Crystal  Space group  Case  Method  Remark  Result
cubic Y₂O₃  Ia3̄  Zn on the Y site (ZnY), charge -2, spin 1/2, on the Y site with 6 O at a mean 2.28 Å, about C1 symmetry, nucleus: O with 4 Y at 2.22 to 2.29 Å, 3.67 Å from the atom with the most spin  PBEsol on HSE06 geometries  this charge is never the stable one  isotropic ¹⁷O hyperfine coupling a -14.6 MHz; axial ¹⁷O hyperfine coupling b (A∥ = a + 2b) -3.40 MHz; quadrupole coupling eQVzz/h of ¹⁷O -0.89 MHz; net spin on the atom (in its Voronoi cell) 0.052 electrons
amorphous Ga-Zn oxide (Ga:Zn = 1:2)  -  O atom (bonded to 1 Ga and 3 Zn; 3.20 Å from the defect) at an O vacancy holding one H (charge +1; as H on metal; the missing O was bonded to 3 Ga; nearest metals Ga at 1.8 Å, Ga at 1.9 Å, Ga at 2.5 Å, Zn at 3.4 Å and Zn at 3.6 Å)  DFT-r2SCAN  not checked against measurements; a learned potential made the glass; includes a lasting rearrangement of the glass; without the cell's charged background, about 0.2 eV higher per unit of positive charge; with the core hole its sign may differ  initial-state O 1s binding-energy shift (relative to its element's mean in the defect-free film) 0.36 eV; initial-state O 1s binding-energy shift (relative to the same atom without the defect) 0.35 eV
reaction MoI₄* → MoI₃* + I* on Si-terminated tetragonal MoSi₂(112) precovered with 6.5 CH₃ per nm²  -  surface cell area 1.24 nm²  harmonic transition-state theory on RPBE//rev-vdW-DF2  the surface itself rearranges; the layer has a lower arrangement that the search missed; the barrier may be far too high, as the path may not begin at the reactant's lowest pose; the layer rearranges into a higher form than its reference, and a lower one may exist; close to its periodic image, so may depend on the cell's size; may include a further rebuilding of the surface; getting through the layer probably has a higher barrier; may be too fast, as any rise to the separated fragments isn't counted; the reactant is unbound in this method, so this means little  log10 of the forward rate constant in s⁻¹ (200 °C) -27.4; log10 of the forward rate constant in s⁻¹ (300 °C) -20.7; log10 of the forward rate constant in s⁻¹ (400 °C) -16.0
monoclinic (P21/c) ZrO₂ where Y and Si occupy 12.5% and 6.25% of the cation sites and compensating vacancies occupy 3.12% of the O sites  -  relaxed lattice parameters and positions (zero stress), one Zr₂₆Y₄Si₂O₆₂ SQS, no configurational averaging  DFT-PBEsol  -  mean static permittivity (at fixed strain) 20.1; lowest principal static permittivity (at fixed strain) 17.7; middle principal static permittivity (at fixed strain) 19.6; highest principal static permittivity (at fixed strain) 22.9
bare m-ZrO₂(1̄11) surface  -  intact adsorbed octafluorocyclobutane, coverage 0.75 × 10¹⁴ cm⁻²  r2SCAN on r2SCAN+rVV10 geometries  -  shift of the vacuum level by the adsorbate (relative to the adsorbate-free surface) -0.32 eV
glassy Ga₂O₃  -  O atom (bonded to 3 Ga at 1.82 to 1.96 Å), pristine, quenched model 6  HSE06 on r2SCAN geometries  such values missed their lab check; a learned potential made the glass  quadrupole coupling C_Q of ¹⁷O 4.73 MHz
Ag substituting for Cu at the Σ5 (310)[001] symmetric tilt grain boundary in fcc Cu  -  one Ag atom per 0.20 nm² of boundary, pulled along its normal at 0 K with the lateral lattice held, 40-site bicrystal 3.6 Å across at its narrowest with boundaries 12 Å apart, strain counted from the clean bicrystal's length, tension positive  DFT-PBEsol  -  normal stress (at 0% strain) -1.2 GPa; normal stress (at 3% strain) 4.2 GPa; normal stress (at 6% strain) 8.7 GPa; normal stress (at 9% strain) 12.2 GPa; normal stress (at 12% strain) 15.2 GPa; normal stress (at 15% strain) 17.5 GPa
Nb  Im3̄m  interstitial O paired with Ti substituting for Nb, supercell of 108 sites, pair distance 1.95 Å, 4 shared host neighbours, O with 5 neighbouring Nb  DFT-r2SCAN  -  change in the relaxation volume on pairing -1.4 Å³; largest displacement of a host atom 0.37 Å; Bader charge of Ti 0.95 e; shortest Ti-Nb distance 2.74 Å; displacement of Ti off the lattice site 0.37 Å; Bader charge of O -1.39 e
BaTiO₃ (perovskite, 8 f.u. cell, 1 Na in place of Ba, 1 F in place of O)  -  most stable configuration found, fully relaxed cell, P1 symmetry  HSE06 on r2SCAN+rVV10 geometries  not checked against measurements; functionals give different space groups  calculated band gap 3.6 eV
Ga on Hf's site near the interface of amorphous HfO2 on amorphous InGaZnO4  -  5.9 Å into the amorphous HfO2 from interface 2, at a site bonded to 7 O  DFT-HSE06  one site in one model; involves a charge at which the stack's own anions bond to each other; this method missed its lab check; includes rebonding  mass-weighted displacement ΔQ between the charge states (+1/-1) 14.0 amu^½ Å
alpha-cristobalite SiO₂ (101) surface carrying 4.9 × 10¹⁴ single silanols/cm²  -  band of the antisymmetric Hf-N stretch of N bonded to two C and Hf (mixed with the rock of CH3 bonded to N; symmetric N-C stretch of CH3 bonded to N; one mode per cell) at the reacting site after the step Mg-O-H* + Hf(NMe2)4 → Mg-O-Hf(NMe2)3* + HNMe2 (earlier: MgCp2 binds at O-H and loses Cp as CpH, then H2O replaces the grafted group's Cp with OH, releasing CpH), cell area 1.6 nm²  r2SCAN+rVV10  such values missed their lab check in r2SCAN+rVV10; the product may have lower forms  harmonic wavenumber 541 cm-1; harmonic wavenumber with D in place of H 481 cm-1
transition state of C penetration into the ferromagnetic Ni(111) surface  -  C at 2.1 at./nm², between its strongest binding sites on the surface and within 2.15 Å below it  rev-vdW-DF2  -  height of C above the clean surface's top atoms 0.06 Å; distance from C to the nearest Ni 1.70 Å; Bader charge of C -0.55 e; change in the slab's magnetic moment -2.6 μB